TiTa2Ir (P42/mmc) was studied in DFT-r2SCAN, where its density equals 15.12 g/cm³, its mean distance to the nearest neighbour equals 2.617 Å, its lattice constant a equals 5.114 Å, its lattice constant c equals 5.054 Å and its mean distance from the Ta site to its 14 nearest neighbours equals 2.959 Å.